According to r²SCAN, CdMn2SnS4 (space group Cmmm) has a spin polarisation of a current along its best direction of 0.0 %, a largest altermagnetic splitting of 0.00 eV, a mean altermagnetic splitting of 0.000 eV and a lead of the best altermagnetic order over the best other of -0.4 meV per magnetic atom. According to r2SCAN+rVV10, KMnSb (space group P4/nmm) has a spin polarisation of a current along its best direction of 0.0 %, a largest altermagnetic splitting of 0.00 eV and a mean altermagnetic splitting of 0.000 eV. At the r2SCAN+U level, LiMnFeO4 (space group Cc) shows a spin polarisation of a current along its best direction of 0.0 %, a largest altermagnetic splitting of 0.00 eV, a mean altermagnetic splitting of 0.000 eV and a lead of the best altermagnetic order over the best other of -11.0 meV per magnetic atom. At the r2SCAN+U+rVV10 level, LiFe2Br6 (space group Pnnm) shows a spin polarisation of a current along its best direction of 0.0 %, a largest altermagnetic splitting of 0.00 eV, a mean altermagnetic splitting of 0.000 eV and a lead of the best altermagnetic order over the best other of -0.6 meV per magnetic atom.